Formula; Case; Method; Remark; Result
WS2(1L)/Al2Se3(1L) stack (polar Al2Se3, α-In2Se3 prototype); 2×2 on √3×√3 cells, rotated by 30°, the polar layer strained to fit, as the polar layer's dipole switches from away from WS2 to toward it; rev-vdW-DF2; not checked against measurements; "change in energy 0.35 meV/Å²; change in the electrostatic potential step (vacuum above minus below) 3.553 V; change in the mean electrostatic potential at WS2's atoms relative to the polar layer's 1.755 V"
ZrCp(NMe2)3 adsorbed on amorphous HfO2 with 6.7 OH per nm²; not dissociated, surface concentration 0.84E14 cm-2; RPBE-D3//r2SCAN+rVV10; "not checked against measurements; one small patch, and a learned potential made the glass; a bond of the surface opens"; adsorption energy (negative if bound) -1.36 eV
isolated neutral Be–Ta atom pair; lowest state found, impact parameter b = 0, vs. Ecm; scalar-relativistic MP2; not checked against measurements; "distance of closest approach (at 300 eV) 0.575 Å; distance of closest approach (at 1000 eV) 0.3842 Å; distance of closest approach (at 3000 eV) 0.2459 Å"
Mo(PF3)5* dissociation to Mo(PF3)4* + PF3* on Mo3Si(110)-Si; -; optB88-vdW//rev-vdW-DF2; "this method puts whole depositions too far uphill; a ligand is bound by another atom than usual"; reaction energy (each species adsorbed separately) -1.62 eV
reaction SiClF3* → SiF3* + Cl* on Ru/Si-terminated CsCl-type RuSi(110); -; rev-vdW-DF2; not checked against measurements; reaction energy (each species adsorbed separately) -0.70 eV
coherently strained Re on Au(110); -; RPBE; "the same calculation in r2SCAN+rVV10 missed its lab check on wetting; includes a change of the substrate itself; a form with a torn or sheared substrate is lower"; "energy per atom to add monolayer 1 from the unstrained bulk metal (negative if it wets) 3.15 eV; energy per atom to add monolayer 2 from the unstrained bulk metal -0.22 eV; change in surface energy from the first monolayer, against the bulk metal 4.05 J/m²; binding energy per atom of the first monolayer against free atoms (positive if bound) 3.90 eV; energy per atom to bury the first monolayer under the substrate's top layer -0.79 eV"
an intermediate of the gas-phase ligand exchange MoO2Br2 + Al(N(CH3)2)3 → MoO2(N(CH3)2)Br + Al(N(CH3)2)2Br; singlet, with both the old and the new bonds; ωB97M-V//ωB97X-D3(BJ); not checked against measurements; enthalpy at 298 K relative to the separated reactants -130.0 kJ/mol
Pd/Si-terminated Fe2P-type Pd2Si(0001) roughened by a half-monolayer strip of its own atoms between two straight steps; cut with its top layer 1.75 Å above the next (Pd/Si) layer, termination variant 1, steps about 11.2 Å apart, 145 Å² surface cell; r2SCAN + Boltzmann transport; this method missed its lab check on pure metals; "diffuseness 1 - p of electron scattering (share of drift momentum lost, 0 if specular) 0.583; added resistivity times thickness per surface of a thick film (averaged over current directions) 29.07 μΩ cm nm; added resistivity times thickness per surface of a thick film (current along [11-20], parallel to the steps) 19.56 μΩ cm nm; added resistivity times thickness per surface of a thick film (current along [1-100], across the steps) 38.32 μΩ cm nm"